When Sc2S3 (Fddd) is measured, the band gap is 2.8 eV. With HSE06, we obtain for discandium trisulfide in #12 a theoretical bandgap of 2.16 eV. Calculations on NdPaO4 in #141 with r2SCAN yield a ρ_calc of 8.91 g/cm3 and an energy above the convex hull of competing phases of 23 meV atom⁻¹. With r2SCAN+D4, we obtain for bismuth monoselenide in #166 a shear modulus of 12 GPa and a modulus of elasticity in tension of 31 GPa. With r2SCAN+rVV10, we obtain for Zn4In3Ge4Te12 in P3m1 a volume per atom of 28.3 A^3/atom. With HSE06+D3, we obtain for Pt2BP7F24 in #6 a theoretical SOC-corrected band gap of 3.76 eV, a ρ_calc of 3.13 g/cm3 and an energy above the convex hull of competing phases of 68 meV atom⁻¹. Calculations on RbZnSb in #194 with r2SCAN+rVV10 yield a theoretical bandgap of 0.92 eV. With a learned potential, on slabs that it relaxed and DFT didn't, we obtain for β-NaFeO2-type lithium iron dioxide a mean surface energy γ of the equilibrium morphology (slabs relaxed by ML force field, not by DFT) of 1.46 J/m2, an area fraction of the dominant facet family in the Wulff shape (MLIP-relaxed slabs, no DFT relaxation) of 17 %, a flatness of the Wulff polyhedron based on surface slabs relaxed only with a machine-learned force field of 1.09, a Wulff shape elongation (MLIP-relaxed slabs, no DFT relaxation) of 1.01 and a sphericity Ψ of the Wulff construction from slabs optimized with a machine-learned interatomic potential and not with DFT of 0.96. Calculations on Li2CaMg2GeTe2 in #166 with r2SCAN+rVV10 yield an E_form of -1.01 eV atom⁻¹. Calculations on arsenic(III) telluride in #8 with r2SCAN+rVV10 yield a shear modulus of 17 GPa and a modulus of elasticity in tension of 40 GPa. Calculations on Na3YIn2S6 in C2/m with r2SCAN yield a shear modulus of 31 GPa and a modulus of elasticity in tension of 78 GPa. With PBEsol, we obtain for Ni3SeS in R3 a theoretical bandgap of 0.00 eV. With r2SCAN+rVV10, we obtain for Ba3ScRuAsO4 in #129 a shear modulus of 21 GPa and a modulus of elasticity in tension of 58 GPa. Calculations on Na2Sn3ON2 in #8 with r2SCAN+rVV10 yield a bulk modulus K of 46 GPa. Calculations on CaIrZn in #63 with r2SCAN yield a volume per atom of 19.4 A^3/atom. With PBEsol, we obtain for Cu3Ta7O19 in #176 a ρ_calc of 8.66 g/cm3 and an energy above the convex hull of competing phases of 17 meV atom⁻¹. With r2SCAN, we obtain for LaSc(BO3)2 in #148 a theoretical bandgap of 5.24 eV.